First-principles data

At the RPBE//rev-vdW-DF2 level, the reaction Ni(CH2CHCH2)(CH2CCH2)* → Ni(CH2CHCH2)* + CH2CCH2* on Si-terminated NiSi2(111) shows an activation barrier from the adsorbed reactant of 0.67 eV. According to rev-vdW-DF2, scission of surface-bound CHCHC into surface-bound CHC and CH on Rh(111) (remark: this method missed its lab check) has an activation barrier from the adsorbed reactant of 1.14 eV. According to rev-vdW-DF2, the reaction Ru(dmbd)(CO)3* → Ru(CH3C(CH2)C(CH2)CH2)(CO)3* + H* on Ru(10-15) (dmbd: 2,3-dimethylbutadiene) (remark: this method missed its lab check; it probably has a faster way to split; only an estimate, as no saddle converged) has an activation barrier from the adsorbed reactant of 0.52 eV and an energy of the transition state relative to the gas-phase reactant of -3.58 eV. According to optB88-vdW//rev-vdW-DF2, dissociation of adsorbed Co(PF3) into Co* and PF3* on Co/Si-terminated CoSi(100) (remark: the same calculation in rev-vdW-DF2 missed its lab check) has an activation barrier from the adsorbed reactant of 0.42 eV. At the optB88-vdW//rev-vdW-DF2 level, CHC* dissociation into CH* and C* on the Al/Sc-terminated Al3Sc(111) surface (remark: the same calculation in rev-vdW-DF2 missed its lab check) shows an activation barrier from the adsorbed reactant of 1.06 eV. At the r2SCAN+rVV10//rev-vdW-DF2 level, AlClF2(ads) → AlF2(ads) + Cl(ads) on Al-terminated RuAl(100) (remark: the same calculation in rev-vdW-DF2 missed its lab check) shows an activation barrier from the adsorbed reactant of 1.26 eV and an energy of the transition state relative to the gas-phase reactant of -1.81 eV. According to rev-vdW-DF2, the dissociation of adsorbed CH2CH into adsorbed CH2 and CH on Si-terminated C49 TiSi2(021) (lattice parameters a < c < b) (remark: this method missed its lab check; the barrier may be too low, as DFT didn't follow the whole path) has an activation barrier from the adsorbed reactant of 0.89 eV. At the r2SCAN+rVV10//rev-vdW-DF2 level, MoO2(C2H5)F(ads) → MoO2(C2H4)F(ads) + H(ads) on the Mo(110) surface (remark: the same calculation in rev-vdW-DF2 missed its lab check) shows an activation barrier from the adsorbed reactant of 0.41 eV. At the r2SCAN+rVV10//rev-vdW-DF2 level, the reaction Al(EtCp)Cl* → Al(EtCp)* + Cl* on Al/Ni-terminated NiAl(110) (remark: the same calculation in rev-vdW-DF2 missed its lab check) shows an activation barrier from the adsorbed reactant of 0.08 eV. According to r2SCAN+rVV10//rev-vdW-DF2, scission of surface-bound CCHCO into surface-bound CHC and CO on Ni(111) (remark: the same calculation in rev-vdW-DF2 missed its lab check) has an activation barrier from the adsorbed reactant of 0.58 eV. At the rev-vdW-DF2 level, the surface reaction SiI2* → SiI* + I* on the Ni-terminated δ-Ni2Si(100) surface (axes b < a < c) (remark: this method missed its lab check; a bond is so stretched that an adsorbate may be little more than its pieces; the saddle has no imaginary mode on a rigid slab) shows an activation barrier from the adsorbed reactant of 0.01 eV. At the optB88-vdW//rev-vdW-DF2 level, the surface reaction CHCHCHC_ads → CHCHC_ads + CH_ads at the Al-terminated (001) surface of θ-CuAl2 (remark: the same calculation in rev-vdW-DF2 missed its lab check) shows an activation barrier from the adsorbed reactant of 1.12 eV.